Computed values

formula, symmetry, theory, result
Mg6Au5As, Immm, r2SCAN, dNN(Mg–Au) 2.77 Å; dNN(Mg–As) 2.84 Å
Ac2CuMnO6, "C2/m, no. 12", r2SCAN+U, dNN(Mn–O) 1.92 Å; dNN(Cu–O) 1.97 Å; dNN(Ac–O) 2.62 Å
Hf2InC, R-3m, r2SCAN, dNN(Hf–C) 2.27 Å; dNN(Hf–In) 3.13 Å
CaO8Rh4, "R-3m, no. 166", r2SCAN, dNN(Rh–O) 1.98 Å; dNN(Ca–O) 2.40 Å